DFT results

HSE06 on r2SCAN+rVV10 geometries predicts that the 2D heterojunction of monolayer HfSe₂ and polar α-In₂Se₃-structured monolayer Ga₂Se₃ (1×1 top layer, 1×1 polar bottom layer strained to fit, its intrinsic dipole pointing to HfSe₂ above its fourfold side) (remark: not checked against measurements) has a VBM vs. upper vacuum level (at 0.28 of Γ→M) of -5.238 eV, a VBM weight on layer 1 from the bottom of 100 %, a VBM weight on layer 2 from the bottom of 0.00 %, a CBM at M vs. vacuum (top surface) of -4.830 eV, a CBM weight on layer 1 from the bottom of 1 % and a CBM weight on layer 2 from the bottom of 99 %. rev-vdW-DF2//r2SCAN+rVV10 gives the reaction [C4H9S]* + MoCl5 → Cl* + [C4H9S]MoCl4 at a full inhibitor layer of butanethiol (bound by BuSH → C4H9S* + ½ H2; 6.1 per nm²) on clean Cu(111) surface (1.48 nm² periodic slab model) (remark: not checked against measurements; the separated products may be too high) a reaction energy to the fully separated products, referenced to the separated reactants of 0.20 eV. PW6B95-D3(BJ)//ωB97X-D3(BJ) predicts that the homogeneous gas reaction in which TiBr₄ and SiH₂I₂ swap ligands to yield TiBr₃I and SiH₂BrI (remark: not checked against measurements) has a Δ‡H at 298 K (singlet PES, referenced to separated reactants) of 85.2 kJ mol⁻¹. transition-state theory on r2SCAN+rVV10 (no better than guessing on published processes) gives the initial uptake of RuO4 after the inhibitor pivalic acid (100 Pa; a full layer wherever it stays) on clean TiN(100) vs. amorphous Si₃N₄ (4.3 NH₂/nm², 4.3 NH/nm²) (partial pressure of the precursor: 10 Pa) (remark: this method missed its lab check on sticking probabilities; first steps on ideal surfaces, not a film's selectivity; one patch of a glass that a learned potential made; the slab has a lower form; this approach missed its lab check on selectivity; uptake on Si3N4 is rough; uptake on TiN(100) is rough) an orders of magnitude in uptake-rate ratio, TiN(100) over Si₃N₄, at 250 °C of 6.0 and an orders of magnitude in uptake-rate ratio, TiN(100) over Si₃N₄, at 350 °C of 5.0. harmonic transition-state theory on rev-vdW-DF2 gives the reaction Mo((CH3)3CNH)(NH2)* → Mo((CH3)3CNH)(NH)* + H* on Mo/N-terminated β-Mo2N(001) (remark: this method missed its lab check on barriers; the program warned about an electronic state) a log10 of the forward rate constant in s⁻¹ at 200 °C of 2.8, a log10 of the forward rate constant in s⁻¹ at 300 °C of 4.6 and a log10 of the forward rate constant in s⁻¹ at 400 °C of 6.0. r2SCAN-D4//ωB97X-D3(BJ) predicts that the gas-phase dissociative ionization e⁻ + GaCl2(OSiMe3) → GaCl(OSiMe3)⁺ (rearranged) + Cl + 2 e⁻ (remark: not checked against measurements) has a thermodynamic threshold energy at 0 K of 10.25 eV. DFT (PBEsol) predicts that CuZrSi (Pnma) (r2SCAN-relaxed structure, b < a < c) has a ballistic conductance per unit area across the (001) plane of 0.327 ×10¹⁵ S/m², a ballistic conductance per unit area across the (100) plane of 0.478 ×10¹⁵ S/m², a ballistic conductance per unit area across the (010) plane of 0.339 ×10¹⁵ S/m², a ballistic conductance per unit area across the (110) plane of 0.369 ×10¹⁵ S/m², a ballistic conductance per unit area across the (101) plane of 0.435 ×10¹⁵ S/m² and a ballistic conductance per unit area across the (011) plane of 0.343 ×10¹⁵ S/m². r2SCAN + Landauer transport predicts that fcc-Ir(111)/rs-TiN(111)/fcc-Ir(111) with an Ti-terminated, 7-atomic-layer TiN film (films in order from the bottom, supercell of 16/13/16 surface cells, strained ≤ 0.5% to match, close-packed rows of each film at 14° then 14° to those of the film below, lower and upper leads as twin variants) (remark: this method missed its lab check on sharp joins of pure metals; an idealized interface) has a resistance-area product of 1.80 fΩ m², a mean electron reflection probability of 77.2 % and a Landauer–Büttiker conductance per unit area of 0.4279 ×10¹⁵ S/m². harmonic transition-state theory on optB88-vdW//rev-vdW-DF2 predicts that the reaction between RhCl₃ and SiH₃ adsorbates giving surface-bound RhCl₂ and SiH₃Cl on the Si-terminated (011) face of MnP-structured RhSi (axes chosen so that b < a < c) (remark: the same calculation in rev-vdW-DF2 missed its lab check on barriers; further bonds break past the saddle) has a lg(k_f/s⁻¹) at 200 °C, site-normalised, unit coverages of 10.3, a lg(k_f/s⁻¹) at 300 °C, site-normalised, unit coverages of 11.0, a lg(k_f/s⁻¹) at 400 °C, site-normalised, unit coverages of 11.4 and a log10(k_rev/s⁻¹) at 300 °C, per site at unit coverages of 13.1. r2SCAN meta-GGA predicts that V_O defect in the interface region of a-HfO₂ on a-In₂O₃ (site with 3 Hf and 1 In neighbors in amorphous HfO₂, 0.0 Å away from interface 1, electron chemical potential at the a-In₂O₃ VBM, with respect to O₂ molecules) (remark: one site in one model; a lower structure may be missing; not checked against measurements) has a defect formation energy in charge state +2 of 0.59 eV. HSE06 hybrid DFT predicts that a N atom occupying an O lattice site paired with a N atom occupying an O lattice site in monoclinic Ga₂O₃ (charge +1, spin 1/2, on the O site with 3 Ga at a mean 1.87 Å and the O site with 3 Ga at a mean 1.87 Å, about C2h symmetry, nucleus: N with 1 N at 1.37 Å and 3 Ga at 1.97 to 2.30 Å, part of the defect and with the most spin, mean of 2 alike) (remark: this charge is never the stable one) has an a_iso(¹⁴N) of 16.2 MHz, a nitrogen-14 anisotropic hyperfine parameter (A∥ − a)/2 of 20.2 MHz, a ¹⁴N quadrupole coupling constant e²qQ/h of -3.80 MHz, a nuclear quadrupole coupling asymmetry η of 0.69, a net spin within the atom's Voronoi cell of 0.384 electrons and a net s-electron spin within the atom's projector augmented-wave sphere of 0.010 electrons. r2SCAN on HSE06 geometries gives a Zr interstitial defect in Si-I (charge +1, spin 3/2, about Td symmetry, nucleus: Si with 4 Si at 2.34 to 2.36 Å, 4.54 Å from the atom with the most spin, mean of 12 alike) (remark: the isotropic part lacks core polarization) a Fermi-contact hyperfine coupling a for silicon-29 of -4.20 MHz and an axial component b of the ²⁹Si hyperfine tensor (A∥ = a + 2b) of -0.10 MHz. PBE0-D3(BJ) gives the gas-phase reaction Ga(hfac) → Ga + hfac (hfac: hexafluoroacetylacetonato) an initial-state Ga-O bond length for the ligand that is lost of 2.090 Å, a total Wiberg-Mayer bond order to the dissociating ligand of 0.90, a Bader charge of the leaving ligand in the reactant of -0.78 e and an unrelaxed electronic dissociation energy of 483 kJ mol⁻¹. r2SCAN+SOC + Boltzmann transport with a constant mean free path predicts that CdCoLa₄ (F4̄3m) (r2SCAN-relaxed structure) (remark: the same calculation in r2SCAN missed its lab check) has an apparent carrier concentration from the magnitude of the mean Hall coefficient at 295 K of 0.606 ×10²² cm⁻³ and a Hall mobility per nm of mean free path at 295 K of 2.21 cm2/V·s. r2SCAN meta-GGA gives S substituting for Ru at the Σ7 (321)[1̄11] symmetric tilt grain boundary in CsCl-type RuAl (Ru-site substitution at the loosest site, GB area per solute 1.00 nm²) (remark: not checked against measurements) an E_seg relative to a substitutional site in bulk RuAl (negative if bound) of -1.43 eV. DD-PBE0 predicts that the F-for-O substitution in amorphous In-Zn oxide with 1 In to every 5 Zn (parent site O, CN = 3: Zn 1.98 Å, In 2.09 Å, In 2.10 Å, Fermi level: CBM, references: ½F₂, ½O₂) (remark: a learned potential made the glass; not checked against measurements; one site in one model; includes a lasting rearrangement of the glass) has a formation energy in charge state -1 of -0.91 eV. r2SCAN meta-GGA gives the (111) twin boundary in MnP-type NiSi with interstitial F (one solute per 1.14 nm² of boundary area) (remark: not checked against measurements) an interstitial segregation energy from bulk NiSi at the lowest-energy segregation site (negative if exothermic) of -1.56 eV. r2SCAN meta-GGA gives GaN (P63mc) with Ge on 2.78% of the N sites (1.2×10²¹ cm⁻³) (periodic array of neutral dopants, at the undoped r2SCAN lattice, no spin-orbit coupling) (remark: not checked against measurements) a band velocity relative to the undoped band's (corrected for the array's band folding, valence band, at the level that one hole per dopant would reach) of 0.96, a spectral weight retained by the unfolded valence band at the level one hole per dopant would reach of 69 %, a share of the band on Ge (valence band, at the level that one hole per dopant would reach) of 0.4 % and a share of the band on the replaced atom before doping (valence band, at the level that one hole per dopant would reach) of 2.1 %. r2SCAN-D4//ωB97X-D3(BJ) predicts that the gas-phase ion-pair formation e⁻ + BH(OMe)2 → BH(OMe)⁺ + OCH3⁻ + e⁻ (remark: not checked against measurements) has a thermodynamic threshold energy at 0 K of 10.63 eV. r2SCAN meta-GGA predicts that the Σ5 (210)[001] symmetric tilt CSL boundary in L1₂ Al₃Sc with Al substituted by P (preferred segregation site, areal solute density 1/1.12 nm⁻²) has a r_min(P–Al) measured from the solute of 2.51 Å, a r_min(P–Sc) measured from the solute of 2.77 Å and a Voronoi volume V_V of solute P of 16.1 Å3. r2SCAN+rVV10 predicts that the reaction O-H* + TiBr4 → O-TiBr3* + HBr on methylated amorphous SiO2 (a model of SiOCH), with 2.8 Si-CH3 and 1.4 OH per nm² (1.45 nm² cell) (remark: one patch of a glass that a learned potential made; the slab may have a lower form) has a H–Br separation at the saddle point for the bond that forms of 1.62 Å, a Ti–O separation at the saddle point for the bond that forms of 1.90 Å, an O–H separation at the saddle point for the bond that breaks of 1.28 Å, a Ti–Br separation at the saddle point for the bond that breaks of 2.97 Å, a lower limit of the transition-state imaginary frequency of 593 cm-1 and a zero-point vibrational energy (ZPVE) correction to the transition-state energy vs separated reactants of -0.14 eV. r2SCAN-D4/SMD//B3LYP-D4 with no outer waters gives the aqueous conversion of [Co(C2HO4)(H2O)5]⁺ (octahedral, quartet, ligand bound by 1 carboxyl O, protonated at carboxyl O) to [Co(C2HO4)(H2O)4]⁺ (octahedral, quartet, ligand bound by 2 carboxyl O, protonated at carboxyl O) (balanced by liquid water; ligand, in any protonation state: oxalate) (remark: not checked against measurements) a ΔG⦵ at 25 °C of -9.8 kJ mol⁻¹. LAK on r2SCAN geometries gives an O atom (bonded to 3 Ga at 1.87 to 1.94 Å) in low-density amorphous InGaZnO₄ (5.24 g/cm³) (melt-quench model no. 7, without defects) (remark: such values missed their lab check; a learned potential made the glass) a ¹⁷O quadrupole coupling constant (C_Q) of 4.27 MHz. rev-vdW-DF2 predicts that the elementary step Al(C₂H₅)₂* + RhCl(CO)₂* → Al(C₂H₅)₂Cl* + Rh(CO)₂* on Al/Rh-terminated RhAl(110) (remark: this method puts whole depositions too far uphill) has a ΔE_rxn (species adsorbed separately) of -0.80 eV.